## hydroxylated α-cristobalite SiO2(101) (single silanols, 4.9 OH/nm²), band of the Si-O stretch of OH bonded to Si (mixed with the motion of the slab's own bonds; 2 modes per cell) at the reacting site before the step O-SiH2I* + H2O → O-SiH2(OH)* + HI (earlier: SiH2I2 binds at O-H and loses I as HI), 1.6 nm² per periodic cell
PBEsol results
remark: not checked against measurements
out-of-plane IR intensity per cell: 63 km/mol